Crystal & Space group & Case & Theory & Remark & ΔE$_{sub}$ [eV] \\
\hline
Sr2GaTaO6 & Fm-3m & P substituting for O, 1 in 18 & HSE06 hybrid DFT & doubtful: the cell's symmetry or starting geometry may have kept it from a lower structure & 7.37 \\
MgCuIn$_4$ & I4/mcm, tetragonal & silver incorporated on the copper sublattice (Ag$_{\mathrm{Cu}}$), 1 in 4 & DFT (PBEsol) & - & -0.23 \\
Ti$_2$V$_2$GeSi & P4mm, tetragonal & tungsten incorporated on the vanadium sublattice (W$_{\mathrm{V}}$), 1 in 8 & rev-vdW-DF2 & doubtful: it includes the strain energy of another functional's geometry & 0.58 \\
La$_2$O$_3$ & R-3, rhombohedral & strontium incorporated on the lanthanum sublattice (Sr$_{\mathrm{La}}$) (site 2 of 3), 1 in 12 & DFT (PBEsol) & - & 3.63 \\